Calculated properties

LDA predicts that ordered LaNiSn$_{0.5}$Si$_{0.5}$As in P4mm ((001) biaxial strain, ε$_{∥}$ = +1%, ε$_{⊥}$ = 0) has a DOS within ~0.2 eV of E$_{F}$ of 0.624 states/eV per atom.

optB88-vdW+SOC gives Co1 Cu5 in P2/m a DOS within ~0.2 eV of E$_{F}$ of 0.524 states/eV per atom, a maximum local spin moment of 1.234 μB and a maximum on-site orbital magnetic moment (absolute value) of 0.067 μB.